First-principles data

α-MnTe2O5 | harmonic phonons (r2SCAN+U, with PBEsol+U's Born charges) | 1D u_rms(O) at 298 K (r2SCAN+U) 0.112 angstrom | average phonon frequency of O (r2SCAN+U) 416 cm^-1